GGA-PBE predicts that La2ScLuO6 in Pm, monoclinic (+1% axial strain in the [001] direction) has an E_strain of 0.485 meV/atom and a σ_uniaxial (tensile > 0) of 1.172 GPa.
GGA-PBE predicts that Zn6GaBi in R-3m has a density of states within about 0.2 eV of the Fermi energy of 0.332 states/eV per atom.
MACE-MPA-0 (machine-learned potential) gives Pb4Sn3Ge in P-43m (remark: without LO-TO splitting) a maximum zone-center phonon frequency (no LO-TO splitting) of 144 cm⁻¹.
r²SCAN predicts that OsC2 in Pmmn, orthorhombic (remark: doubtful) has a lattice parameter c of 5.856 angstrom.
GGA-PBEsol predicts that a sheet of ZrS2 has an E_vac − E_VBM of 6.37 eV.
PW91 gives CuPdNiZn in F-43m a mean Fermi velocity ⟨vF⟩ of 7.092 10⁵ m/s.
HSE predicts that AlBN2 in P3m1, trigonal (biaxially strained by -3.6% in the (0001) plane) has a calculated Eg (direct) of 6.411 eV.
GGA-PBE gives an ultrathin sheet of MoSeTe (biaxially strained in plane by +0.75%) (remark: doubtful: the gap is so narrow that the bands may be crossed or inverted) a calculated Eg (direct) of 0.298 eV.